Ag5F6 in C2/m, (010) surface, 4.9 Å film / HSE06 / workfunction: 5.84 eV
(101)-oriented Mo6 W1 surface in I4/mmm, no. 139, 9.3-Å-thick slab / HISS / workfunction: 3.64 eV
(11-20)-oriented Ba1 Ga1 Ir1 Sr1 surface in R3m, no. 160, 8.7-Å-thick slab / HSE06 / workfunction: 2.69 eV
(10-10)-oriented N3 Ru1 Ta2 surface in P-62m, no. 189, 17.7-Å-thick slab / r²SCAN / workfunction: 4.76 eV